DFT results

monoclinic HfO2 (P21/c), Sc on Hf's site, in the growth that favours it most, with chemical potentials relative to the elements of -8.01 eV for Sc and -9.21 eV for Hf by r2SCAN with HSE06 band edges (remark: not checked against measurements) → defect formation energy of the +1 charge state for EF at the valence band edge 1.04 eV, defect formation energy of the -1 charge state for EF at the valence band edge 2.48 eV, formation energy ΔEf with the Fermi level at the center of the bandgap -0.37 eV
ZrO2 (P42/nmc), interstitial Zn, in the growth that favours it most, with chemical potentials relative to the elements of 0 eV for Zn by r2SCAN with HSE06 band edges (remark: a lower state may be missing; not checked against measurements) → defect formation energy of the +2 charge state for EF at the valence band edge -3.81 eV, defect formation energy of the 0 charge state for EF at the valence band edge 6.04 eV, formation energy ΔEf with the Fermi level at the center of the bandgap 1.89 eV
rock-salt MgO, Pb_Mg, dopant-favourable growth limit, (Δμ_Pb, Δμ_Mg) = (0, -3.45) eV with respect to the elements by r2SCAN with HSE06 band edges (remark: not checked against measurements) → defect formation energy of the +1 charge state for EF at the valence band edge 0.92 eV, defect formation energy of the 0 charge state for EF at the valence band edge 4.07 eV, formation energy ΔEf with the Fermi level at the center of the bandgap 4.07 eV
2H-MoS₂, Ni_Mo, dopant-favourable growth limit, (Δμ_Ni, Δμ_Mo) = (-0.71, -2.27) eV with respect to the elements by r2SCAN+rVV10 with HSE06 band edges (remark: not checked against measurements) → defect formation energy of the +1 charge state for EF at the valence band edge 3.09 eV, defect formation energy of the 0 charge state for EF at the valence band edge 3.14 eV
zinc-blende AlAs (F-43m), Ir on Al's site, in the growth that favours it most, with chemical potentials relative to the elements of -1.11 eV for Ir and -0.96 eV for Al by r2SCAN with HSE06 band edges + a polaron self-interaction correction (remark: not checked against measurements) → defect formation energy of the +1 charge state for EF at the valence band edge 2.19 eV
α-Si3N4 (P31c), interstitial Cr, in the growth that favours it most, with chemical potentials relative to the elements of 0 eV for Cr by r2SCAN with HSE06 band edges (remark: a lower state may be missing; an unsure finite-size correction; not checked against measurements) → defect formation energy of the +3 charge state for EF at the valence band edge -2.50 eV, defect formation energy of the -4 charge state for EF at the valence band edge 28.00 eV
rhombohedral lead zirconium titanium oxide (Pb₂ZrTiO₆) (R3m), Mo_Pb, Wyckoff 3a site with 9 O neighbours, mean distance 2.77 Å, under the most favourable growth conditions, Δμ_Mo = -1.9 eV and Δμ_Pb = 0 eV relative to the elemental phases by r2SCAN with HSE06 band edges (remark: a lower state may be missing; not checked against measurements) → defect formation energy of the +4 charge state for EF at the valence band edge -5.31 eV, defect formation energy of the +3 charge state for EF at the valence band edge -3.46 eV, defect formation energy of the +2 charge state for EF at the valence band edge -1.36 eV, defect formation energy of the +1 charge state for EF at the valence band edge 1.07 eV, defect formation energy of the 0 charge state for EF at the valence band edge 4.28 eV, defect formation energy of the -1 charge state for EF at the valence band edge 7.06 eV
orthorhombic ordered Hf₀.₅Zr₀.₅O₂ (Cmmm), Pb_Hf, dopant-favourable growth limit, (Δμ_Pb, Δμ_Hf) = (-1.39, -9.21) eV with respect to the elements by r2SCAN with HSE06 band edges (remark: the host itself is unstable; the chemical potentials are unsure; not checked against measurements) → defect formation energy of the 0 charge state for EF at the valence band edge 0.83 eV, defect formation energy of the -1 charge state for EF at the valence band edge 3.84 eV, defect formation energy of the -2 charge state for EF at the valence band edge 6.44 eV, formation energy ΔEf with the Fermi level at the center of the bandgap 0.83 eV
zinc-blende ZnSe (F4̄3m), Feᵢ, dopant-favourable growth limit, μ_Fe − μ_Fe(elemental) = 0 eV by r2SCAN with HSE06 band edges (remark: a lower state may be missing; not checked against measurements) → defect formation energy of the +2 charge state for EF at the valence band edge 0.09 eV, defect formation energy of the +1 charge state for EF at the valence band edge 1.04 eV, defect formation energy of the 0 charge state for EF at the valence band edge 3.42 eV, defect formation energy of the -1 charge state for EF at the valence band edge 6.50 eV, formation energy ΔEf with the Fermi level at the center of the bandgap 2.25 eV
YAG (Y₃Al₅O₁₂) (Ia3̄d), Pᵢ, dopant-favourable growth limit, μ_P − μ_P(elemental) = 0 eV by r2SCAN with HSE06 band edges (remark: a lower state may be missing; an unsure finite-size correction; not checked against measurements) → defect formation energy of the +5 charge state for EF at the valence band edge -9.23 eV, defect formation energy of the +4 charge state for EF at the valence band edge -6.31 eV, defect formation energy of the +3 charge state for EF at the valence band edge -5.00 eV, formation energy ΔEf with the Fermi level at the center of the bandgap 4.38 eV
rutile SnO₂ (P4₂/mnm), Cᵢ, dopant-favourable growth limit, μ_C − μ_C(elemental) = 0 eV by r2SCAN with HSE06 band edges + a hydrogenic model with r2SCAN's band mass (remark: a lower state may be missing; not checked against measurements) → defect formation energy of the +1 charge state for EF at the valence band edge 2.50 eV, defect formation energy of the 0 charge state for EF at the valence band edge 5.32 eV
alpha-AlF3 (R-3c), interstitial Ru, in the growth that favours it most, with chemical potentials relative to the elements of 0 eV for Ru by r2SCAN with HSE06 band edges (remark: a lower state may be missing; an unsure finite-size correction; not checked against measurements) → defect formation energy of the +2 charge state for EF at the valence band edge -3.63 eV, defect formation energy of the -3 charge state for EF at the valence band edge 38.52 eV, defect formation energy of the -4 charge state for EF at the valence band edge 48.68 eV
3C-SiC, Pᵢ, μi = μi(pure element) for every species by HSE06 (remark: a lower state may be missing; an unsure finite-size correction; the guest may have taken a host atom's site; not checked against measurements) → defect formation energy of the +5 charge state for EF at the valence band edge 3.68 eV
cubic C (Fd3̄m), Alᵢ, dopant-favourable growth limit, μ_Al − μ_Al(elemental) = -0.47 eV by r2SCAN with HSE06 band edges (remark: a lower state may be missing; an unsure finite-size correction; not checked against measurements) → defect formation energy of the +3 charge state for EF at the valence band edge 13.71 eV, defect formation energy of the +2 charge state for EF at the valence band edge 14.38 eV
zinc-blende BP (F4̄3m), Ti_B, dopant-favourable growth limit, (Δμ_Ti, Δμ_B) = (-2.24, -0.56) eV with respect to the elements by r2SCAN with HSE06 band edges (remark: not converged with the cell's size; not checked against measurements) → defect formation energy of the +1 charge state for EF at the valence band edge 4.42 eV, defect formation energy of the -1 charge state for EF at the valence band edge 8.31 eV, formation energy ΔEf with the Fermi level at the center of the bandgap 5.40 eV
alpha-SnO (P4/nmm), K on Sn's site, in the growth that favours it most, with chemical potentials relative to the elements of -1.5 eV for K and 0 eV for Sn by r2SCAN+rVV10 with HSE06 band edges + a hydrogenic model with r2SCAN's band mass (remark: an unsure finite-size correction; not converged with the cell's size; not checked against measurements) → defect formation energy of the 0 charge state for EF at the valence band edge 0.51 eV